First-principles data

1. ilmenite-type GeMgO3, ion: Cu, by: interstitial, directions: 1: a search for hops corrected in HSE06 (with a learned potential, which alone relaxed some or all structures) copper interstitial migration energy along the most favorable pathway (HSE06) 0.92 eV
2. AlLuO3 in Pnma, ion: Cu, by: interstitial, directions: 1: a search for hops corrected in HSE06 (with a learned potential, which alone relaxed some or all structures) copper interstitial migration energy along the most favorable pathway (HSE06) 0.52 eV